{"formula": "cubic BaHfPb2O6", "sg": "#216", "xc": "GGA-PBEsol", "onset of strong absorption (10 per μm) [eV]": 3.353, "reflectance at 589 nm [%]": 20.28, "refractive index at 589 nm": 2.639, "extinction coefficient at 589 nm": 0.000, "refractive index at 193 nm": 2.157, "extinction coefficient at 193 nm": 1.149}
{"formula": "cubic Y3GeN", "sg": "#221", "xc": "N12", "density of states within about 0.2 eV of the Fermi level [states/eV per atom]": 0.552}
{"formula": "cubic perovskite BaSiO3", "sg": "Pm-3m", "xc": "MS2", "theoretical band gap [eV]": 1.68}
{"formula": "beta-KrF2", "sg": "P42/mnm", "case": "at 1 GPa", "xc": "DD-r²SCANH", "theoretical smallest direct gap [eV]": 8.150}